amorphous HfO2 film surface with an areal OH density of 6.7/nm², inhibitor layer of 1,2-ethanedithiol (bound by ethanedithiol + OH* → C2H5S2* + H2O), 1.19 nm² cell
functional: r2SCAN+rVV10
remark: this method missed its lab check on layers' densities and losses; one patch of a glass that a learned potential made; the full layer is unfavourable at 200 °C and 100 Pa
coverage at saturation, defined by site exhaustion or by further molecules gaining over 0.7 eV less than the first: 3.3 molecules per nm²

low-density amorphous structure of InGaZnO4 at 5.24 grams per cubic centimetre, In atom (with a share of the trapped electrons; neighbours O at 2.08, 2.15 and 2.33 Å; nearest metal Zn at 2.64 Å; 1.46 Å from the defect) at an O vacancy holding one H (charge -1; as H on metal; the missing O was bonded to 1 In, 1 Ga and 1 Zn; nearest metals In at 1.5 Å, Ga at 1.7 Å, Zn at 1.9 Å, Zn at 3.4 Å and Zn at 3.4 Å)
functional: r2SCAN
remark: such values missed their lab check, which had only other elements; a learned potential made the glass; metals trap two of the electrons, and in HSE06 such forms are almost never as stable as charge +1; the sign means little, as η is near 1
quadrupole coupling constant C_Q of ¹¹⁵In: 371 MHz
electric field gradient asymmetry parameter: 0.99

pristine TiN (100) facet, C atom (bonded to H and 2 N) of intact adsorbed imidazole, coverage 0.86 per nm²
functional: r2SCAN on r2SCAN+rVV10 geometries
remark: the hole is probably overscreened in this small cell
q_Bader(C) with the core hole (hole charge included): -0.31 e
increase in the adsorbate's Bader electron population with the core hole (an overestimate of the charge transfer): 0.99

monoclinic ZrO2(010) between TiN(001) electrodes with 5.5 more O per nm², O atom (bonded to 1 H at 1.02 Å, 1 Ti at 2.02 Å and 1 Zr at 2.06 Å; bonded to the added H; 2.0 Å into the monoclinic ZrO2(010) from the electrode's outer plane) at H on O's site (2.0 Å into the monoclinic ZrO2(010) from the electrode's outer plane) in a stack
functional: r2SCAN ΔSCF
remark: atoms' shifts narrowly missed their lab check; one small model of the interface; includes a wider rearrangement of the stack; atoms move off their sites
defect-induced shift in the O 1s binding energy of the same atom: 1.26 eV

single Mo adatom on monolayer MoS2 under 1.5% of biaxial tension
functional: rev-vdW-DF2
remark: the same calculation in r2SCAN+rVV10 missed its lab check on barriers; the adatom is metastable, as it's lower once it enters or rearranges the surface; assumes that the spin changes freely along the path
lowest-barrier direction's hop activation energy: 0.692 eV

the reaction CCHCHCHO* + O* → CCHCHCO* + OH* on Ru(10-11)
functional: RPBE//rev-vdW-DF2
remark: not checked against measurements
reaction energy for separately adsorbed reactants and products: 0.23 eV

gaseous ZrHCl, name: chlorohydridozirconium
functional: PBE0-D3(BJ)//ωB97X-D3(BJ)
remark: not checked against measurements
vertical ionization potential: 7.30 eV
adiabatic ionization energy (AIE): 7.08 eV
vertical electron affinity EA_v: 0.86 eV
adiabatic electron affinity EA_ad: 0.92 eV
vertical detachment energy of the anion: 1.09 eV

α-cristobalite SiO2(101) with 4.9 single silanols per nm², etch step (*O)2(*S)SiF + HF(g) + H2O(g) → (*O)(*S)SiF2 + *OH + H2O(g) (HF breaking the Si-O back bond, with H2O as the proton's relay; S in place of one of the site's O neighbours), 1.63 nm² cell
functional: r2SCAN+rVV10
zero-point correction to the activation barrier from the adsorbed state: 0.02 eV
ΔZPE‡ (separated reactants → TS): 0.20 eV
ZPE correction to the coadsorption energy of the two reactant molecules before reaction: 0.18 eV
ZPE correction to the reaction energy (separated reactants → separated products): 0.09 eV

the reaction Al(acac)(CH3)* → Al(CH3)* + acac* on Al-terminated θ-CuAl2(001), acac: acetylacetonate
functional: optB88-vdW//rev-vdW-DF2
remark: the same calculation in rev-vdW-DF2 missed its lab check; the surface itself rearranges
Ea from the adsorbed reactant: 1.22 eV

amorphous In-Ga-Zn oxide (In:Ga:Zn = 2:1:1), In atom (bonded to 6 O at 2.09 to 2.35 Å), defect-free, quenched sample 5
functional: LAK on r2SCAN geometries
remark: such values missed their lab check, which had only other elements; a learned potential made the glass; the sign means little, as η is near 1
quadrupole coupling constant C_Q of ¹¹⁵In: 175 MHz

missing oxygen atom in amorphous In-Ga-Zn oxide with In, Ga and Zn in the atomic ratio 1:3:6, 154-atom sample no. 1
functional: HSE06 (relaxed in HSE06)
remark: a learned potential made the glass; not checked against measurements
long-range Em from the lowest-energy site in the +2 charge state: 1.77 eV

gaseous C2H4, name: ethylene
functional: PBE0-D3(BJ)//ωB97X-D3(BJ)
vertical ionization potential: 10.51 eV
adiabatic ionization energy (AIE): 10.21 eV

diamond cubic silicon (Fd-3m, No. 227), Ru(i), charge -1, spin 1/2, about D2d symmetry, nucleus: Ru with 10 Si at 2.44 to 2.73 Å, part of the defect and with the most spin
functional: DD-PBE0 on HSE06 geometries
remark: transition-metal guests' couplings missed their lab check; the orbital term is left out, and may be large
¹⁰¹Ru isotropic hyperfine constant: 41.6 MHz
axial component b of the ¹⁰¹Ru hyperfine tensor (A∥ = A_iso + 2b): 14.6 MHz

(001) silicon with Al2O3 over an interlayer of SiO2, mean line of the regular Si atoms inside the amorphous SiO2 on the channel's lower face in a stack
functional: PBEsol ΔSCF on HSE06 geometries
remark: one small model of the interface; includes this model's interface dipole
Si 2p binding energy relative to the Si valence band maximum, calibrated to one measured line: 102.99 eV

gas-phase dissociation MoF5(NHMe)⁻ → MoF4(NHMe) + F⁻
functional: ωB97M-V//ωB97X-D3(BJ)
remark: not checked against measurements
dissociation energy at 0 K: 3.38 eV

monoclinic ZrO2 (P21/c), interstitial H next to interstitial O, charge 0, spin 1/2, about C1 symmetry, nucleus: Zr with 8 O at 2.10 to 2.40 Å, 2.21 Å from the atom with the most spin
functional: HSE06
remark: this charge is never the stable one; the isotropic part lacks core polarization
⁹¹Zr anisotropic hyperfine coupling constant b (A∥ = a + 2b): 0.54 MHz

gaseous PhNHMe, name: N-methylaniline
functional: ωB97M-V//ωB97X-D3(BJ)
ΔE_relax (cation, neutral geometry → cation geometry): -0.28 eV

amorphous SiO2 with one OH group per six Si atoms (Si36O75H6 model), one NH3 molecule, at one cell's lowest site, centred 2.52 Å from the nearest atom of the undisturbed glass, closest contact N to H 1.65 Å, at rest
functional: r2SCAN+rVV10
remark: the glass is a bond-switching model
highest harmonic normal-mode frequency of the gas species with the glass network fixed: 3560 cm-1
ω_harm of the guest (2nd highest mode, fixed host): 3550 cm-1
3rd highest guest harmonic frequency in the frozen-host approximation: 3440 cm-1
4th highest guest harmonic frequency in the frozen-host approximation: 1650 cm-1
5th highest guest harmonic frequency in the frozen-host approximation: 1630 cm-1
6th highest guest harmonic frequency in the frozen-host approximation: 1140 cm-1

Ge(100)-2×1 with the dangling bond of every dimer atom saturated by one H, etch step (*Ge)2(*GeH)GeH + H2O(g) → (*Ge)2(*GeH)Ge(OH) + H2(g) (H2O replacing H), 1.28 nm² cell
functional: transition-state theory on HSE06-D3(BJ)//r2SCAN+rVV10 with a ωB97M-V cluster correction
remark: r2SCAN+rVV10 missed its lab check on barriers
log₁₀ of the barrier-crossing rate (s⁻¹ per free site) from the gas phase at 25 °C and 1 Torr: -27.2
log₁₀ of the barrier-crossing rate (s⁻¹ per free site) from the gas phase at 250 °C and 1 Torr: -14.3
log₁₀ of the barrier-crossing rate (s⁻¹ per free site) from the gas phase at 600 °C and 1 Torr: -7.3
base-10 logarithm of the first-order rate constant in s⁻¹ for reaction of the adsorbed reactant at 25 °C: -21.7
base-10 logarithm of the first-order rate constant in s⁻¹ for reaction of the adsorbed reactant at 250 °C: -7.6

Pd6/Cu(100), lowest form found, unreacted with the surface
functional: RPBE
remark: the same calculation in r2SCAN+rVV10 missed its lab check; a larger cell may hold a lower, longer shape
per-atom dissociation energy of the supported cluster into isolated adatoms: 0.19 eV
cluster binding energy per atom with respect to atoms in vacuum (> 0 if bound): 3.06 eV
ΔE of fission into supported clusters of size 4 and 2: 0.40 eV
ΔE of fission into supported clusters of size 3 and 3: 0.39 eV

Si dangling bond (backed by two Ge and one O) with added NH2 near the interface of HfO2/SiO2 on Si0.75Ge0.25(001) strained to Si, 0.4 Å into the Si0.75Ge0.25 from interface 4, the lower (001) face of Si0.75Ge0.25 against SiO2
functional: HISS
remark: one site in one model; shallow levels aren't counted; a lower structure may be missing
sole stable charge state within the Si0.75Ge0.25 band gap: 0.00 e

bare W(110), C atom (in CH3In; bonded to 3 H and In) of reacted InMe3 (split into CH3In (on W) and 2 × CH3 (on W)), coverage 0.88 per nm²
functional: RPBE ΔSCF on r2SCAN+rVV10 geometries
remark: its lab check passed, but had no case like this; other products may be lower; a charge-transfer final state, so the main line may lie higher
binding energy of the C 1s photoemission line (zero at the Fermi level, calibrated using one measured line): 283.69 eV

the gas-phase reaction Si(NMe2)3(NEtMe) → SiH(NMe2)3 + MeN=CHMe
functional: ωB97M-V//PBE0-D3(BJ)
remark: not checked against measurements
single-step enthalpy barrier at 298 K: 312.1 kJ/mol
Δ‡G (one step, 298 K, 1 bar): 316 kJ/mol
Δ‡G (one step, 500 K, 1 bar): 318 kJ/mol
Δ‡G (one step, 700 K, 1 bar): 320 kJ/mol

SiH(GeH3)(OH)-GeH3 + H2O2 reaction in water (Si–Ge bond oxidation, cluster model of SiGe), 3 further explicit waters, etchant at 1 mol/L, multistep oxidation
functional: ωB97M-V/SMD//B3LYP-D4
remark: this method missed its lab check; ωB97M-V's barriers for Ge and SiGe are far above those from measured etch rates
Gibbs free energy of activation ΔG‡ at 25 °C for the greatest climb from the reactants or any previously reached minimum: 91.5 kJ/mol
log10 of the Eyring rate constant per bond (s⁻¹) at 25 °C and 1 M etchant: -3.2
log10 of the dilute-limit bimolecular TST rate constant per bond in M⁻¹ s⁻¹ at 25 °C: -3.2